First-principles data

The (100) surface of SnSi2 in I-4m2 (6.2 Å film, hydrogen-capped) was studied in DFT-LDA, where its ionization potential equals 4.69 eV.

Within DFT-LDA, LiInAg6O4 in R-3m, #166 (remark: doubtful: it includes the strain energy of another functional's geometry) is found to have a mixing energy relative to LiAg3O2 and InAg3O2 in the R-3m structure of 35.73 meV atom⁻¹.

A neutral Cd vacancy in CdZnSe2 in P-4m2 (32-atom cell) was studied in DFT-LDA (remark: doubtful: the moment doesn't fit the electron count, so bands are partly filled on this k-mesh), where its M_tot per cell equals 0.712 Bohr magnetons and its largest atomic spin magnetic moment equals 0.044 Bohr magnetons.

Within PBEsol+D3, Si6CN7 in P-3, #147 (widely separated impurity pair) (remark: doubtful: it includes the strain energy of another functional's geometry) is found to have an energy change ΔE on forming the pair from isolated defects of -0.131 eV.